Calculated properties

[r2SCAN] Sr2NpO5 (#15): E_hull = 0.0 meV/atom, atomisation energy per atom = 6.05 eV atom⁻¹, density = 6.37 g/cc, formation energy with SOC = -3.319 eV atom⁻¹
[r²SCAN+rVV10 shifted to the HSE06 gap] TlSrSmBr6 (#163): long-wavelength index of refraction = 1.85, ε_∞ = 3.42, real part of the complex refractive index at 589 nm = 1.90, static electronic birefringence = 0.021, birefringence at a wavelength of 589 nm = 0.022, Abbe's number = 24
[r²SCAN+rVV10 shifted to the HSE06 gap] Cs6O(AsO4)Br (#216): direct absorption onset at α = 10 μm⁻¹ = 4.17 eV, α_direct at λ = 589 nm = 0.00 per μm, ideal PCE at 0.5 μm absorber thickness (direct transitions only) = 1.7 %
[r²SCAN+rVV10] RbHg2AuCl8 (P-1): 4p-projected electron count per Rb site in the occupied bands = 6.0, centre of gravity of the occupied Rb 4p states with respect to the top of the valence band = -8.85 eV, 5d-projected electron count per Hg site in the occupied bands = 9.9, centre of gravity of the occupied Hg 5d states with respect to the top of the valence band = -5.38 eV, 5d-projected electron count per Au site in the occupied bands = 9.0, centre of gravity of the occupied Au 5d states with respect to the top of the valence band = -3.57 eV
[r²SCAN+U] Sr3Mn2O6 (#139): 3d-projected electron count per Mn site in the occupied bands = 5.0, centre of gravity of the occupied Mn 3d states with respect to the top of the valence band = -3.85 eV, 2p-projected electron count per O site in the occupied bands = 5.2, centre of gravity of the occupied O 2p states with respect to the top of the valence band = -2.73 eV
[r2SCAN] ZrNbMo2 (#123): real relative permittivity (n² − k²) at 633 nm = -3.4, imaginary part of the relative permittivity at 633 nm = 17
[r²SCAN+rVV10] LuBr3 (#148): 5d-projected electron count per Lu site in the occupied bands = 1.8, 4f-projected electron count per Lu site in the occupied bands = 14, centre of gravity of the occupied Lu 4f states with respect to the top of the valence band = -3.40 eV, 4p-projected electron count per Br site in the occupied bands = 5.3, centre of gravity of the occupied Br 4p states with respect to the top of the valence band = -1.43 eV
[r²SCAN+rVV10] C12H9GdN2O8 (Cc): shear modulus = 11.3 GPa, Young's modulus E = 29.6 GPa, Poisson coefficient = 0.31, density = 2.39 g/cc, bulk modulus of elasticity = 25.3 GPa, universal elastic anisotropy index = 1.8
[r²SCAN+rVV10] SbS (#164): electronic density of states at the Fermi level N(E_F) = 0.044 per eV per atom
[r²SCAN+U+rVV10] RbSr3Cu4Cl12 (#155): saturation magnetic polarisation J_s = 0.019 T, DOS spin polarization at E_F = -100 %
[r2SCAN] TmNiB4 (#55): average interband ε₂ between 800 and 2500 nm = 27
[r²SCAN+U] SrNpZrO6 (#163): unsigned quadrupole coupling constant (QCC) of Zr = 26.0 MHz, maximum zirconium nuclear quadrupole resonance (NQR) frequency = 7.81 MHz, V_zz(O) = 2.33 ×10²¹ V/m², η of the EFG at O = 0.40, unsigned quadrupole coupling constant (QCC) of O = 1.44 MHz, maximum oxygen nuclear quadrupole resonance (NQR) frequency = 0.420 MHz
[r²SCAN+U] A-site-ordered perovskite Cu3Mn4ThO12: 5f-projected electron count per Th site in the occupied bands = 0.6, occupied Th 5f band center relative to the Fermi level = -3.60 eV, 2p-projected electron count per O site in the occupied bands = 5.0, occupied O 2p band center relative to the Fermi level = -4.20 eV
[r²SCAN+rVV10] ZrGeTe3Se (#36): band gap pressure coefficient = -67.3 meV/GPa, calculated band gap volume deformation potential = 1.59 eV, bulk modulus of elasticity = 23.7 GPa
[r2SCAN] PdPtCuIn (I-4m2): unsigned quadrupole coupling constant (QCC) of Cu = 11.2 MHz, maximum copper nuclear quadrupole resonance (NQR) frequency = 5.60 MHz, V_zz(In) = -4.94 ×10²¹ V/m², η of the EFG at In = 0.00, unsigned quadrupole coupling constant (QCC) of In = 92.2 MHz, maximum indium nuclear quadrupole resonance (NQR) frequency = 15.4 MHz
[r²SCAN+rVV10] Bi2GeSe4 (#166): bulk/shear modulus ratio = 1.58, v_l = 3.16 km/s, v_t = 1.85 km/s, mean acoustic wave velocity = 2.05 km/s, T_D = 203 K, amorphous limit of the lattice thermal conductivity = 0.42 W m-1 K-1